DFT results

Compound  Space group  Case  Theory  Remark  Step-induced dipole moment μ per edge repeat (μ > 0 lowers the work function) [D]
RuAl  Pm-3m  step edge parallel to [1-10] between (110) terraces, one-layer step without reconstruction, taken from a (5 5 -1) vicinal with 14.9 Å terraces, most stable PBEsol edge at the centre of the chemical potential window, lowest coordination at Al (CN 7), 0.5 more Al per period along the step than bulk and terraces account for  r2SCAN+rVV10 on rescaled PBEsol geometries  such dipoles came out smaller than the few measured ones  0.076